Computed values

At the DD-PBE0 on HSE06 geometries level, a Zr interstitial (Zr_i) in diamond cubic Si (space group Fd-3m) (defect charge +1, electron spin 3/2, local symmetry close to Td) shows a combined contribution of all silicon atoms to the net spin magnetisation of 2.21 electrons and a combined contribution of all zirconium atoms to the net spin magnetisation of 0.79 electrons.